Computed values

We ran r²SCAN shifted to the HSE06 gap on Li4FeSbPo2O12 (space group P1) and found that its long-wavelength refractive index is 2.49, its ε_inf is 6.21, its index of refraction at 589 nm is 3.36, its long-wavelength birefringence is 0.135, its double refraction for 589 nm light is 0.527 and its direct optical absorption onset E_onset at 1 μm⁻¹ is 1.92 eV.
When Na6AmO6 (space group R-3) is calculated with hybrid DFT (HSE06), the computed VBM–CBM gap is 2.38 eV.
We ran DFT (r2SCAN) on YRuGeSi (space group P21/m) and found that its color coordinate L* is 71, its colour parameter a* is -1, its b* (CIELAB color) is -2 and its C* is 2.
We ran r²SCAN+rVV10 on Rb3Mg2US6 (space group C2/m) and found that its site-projected magnetic moment of U is 1.21 μB.
When Y6As5Se (space group C2/m) is calculated with DFT (r2SCAN) (remark: metallic, and in good metals electrons carry most of the heat), the K/G is 1.43, the longitudinal wave speed cL is 5.36 km/s, the vt is 3.22 km/s, the Debye sound velocity vD is 3.57 km/s, the Debye temperature TD is 365 K and the theoretical minimum κL is 0.78 W/(m K).
When Cu2MnSnSe3S (space group Cm) is calculated with DFT (r2SCAN), the energy above hull (E_hull) is 30 meV atom⁻¹, the cohesive energy Ec is 3.62 eV per atom, the volumetric mass density is 5.19 g cm⁻³ and the formation energy per atom including spin-orbit coupling is -0.515 eV per atom.
When Ag5Cl7 (space group P-1) is calculated with r²SCAN+rVV10, the enthalpy of formation is -0.65 eV per atom.
When RbNiRhS3 (space group P21/m) is calculated with DFT (r2SCAN), the energy above hull (E_hull) is 50 meV atom⁻¹, the cohesive energy Ec is 4.05 eV per atom and the volumetric mass density is 4.49 g cm⁻³.
When Sc3Ni2Rh (space group P4/mmm) is calculated with DFT (r2SCAN), the PDOS(EF) of scandium 3d orbitals per eV per atom of Sc is 0.42, the PDOS(EF) of nickel 3d orbitals per eV per atom of Ni is 0.44 and the PDOS(EF) of rhodium 4d orbitals per eV per atom of Rh is 0.24.
When C16H14BrNO2 (space group P21) is calculated with r²SCAN+rVV10, the 2p orbital population per C atom (occupied states) is 2.8, the centre of gravity of the occupied C 2p states with respect to the top of the valence band is -4.48 eV, the 1s orbital population per H atom (occupied states) is 0.7, the centre of gravity of the occupied H 1s states with respect to the top of the valence band is -5.09 eV, the 2p orbital population per O atom (occupied states) is 4.5 and the centre of gravity of the occupied O 2p states with respect to the top of the valence band is -4.09 eV.
When Sc2Co3Ru (space group P63/mmc) is calculated with DFT (r2SCAN), the imaginary part of the interband dielectric function at 0.5 eV is 59, the imaginary part of the interband dielectric function at 0.75 eV is 71, the imaginary part of the interband dielectric function at 1 eV is 51, the imaginary part of the interband dielectric function at 1.25 eV is 40, the imaginary part of the interband dielectric function at 1.5 eV is 34 and the imaginary part of the interband dielectric function at 2 eV is 25.
When C18H12Br2 (space group P21/c) is calculated with r²SCAN+rVV10 shifted to the HSE06 gap, the computed absorption onset relative to the band gap is 0.12 eV, the direct optical absorption onset E_onset at 10 μm⁻¹ is 2.60 eV, the absorption coefficient at 589 nm from direct transitions is 0.00 per μm and the ideal solar cell efficiency for a 0.5 μm thick absorber with direct absorption only is 15.8 %.
We ran DFT (r2SCAN) on BaSr2Au9 (space group R-3m) and found that its Bader volume averaged over Ba sites is 25.0 Å3, its Bader volume averaged over Sr sites is 18.6 Å3 and its Bader volume averaged over Au sites is 23.1 Å3.
When CsNaOsCl6 (space group C2) is calculated with hybrid DFT (HSE06), the computed VBM–CBM gap is 1.67 eV.
When Ti3Mo2Pd (space group P4/mmm) is calculated with DFT (r2SCAN), the λ at the reflectance dip is 400 nm and the dip reflectance is 50 %.
We ran DFT (r2SCAN) on Ta5GeB2 (space group I4/mcm) and found that its ⟨q_Bader⟩(Ta) is 0.87 e, its ⟨q_Bader⟩(Ge) is -1.49 e and its ⟨q_Bader⟩(B) is -1.44 e.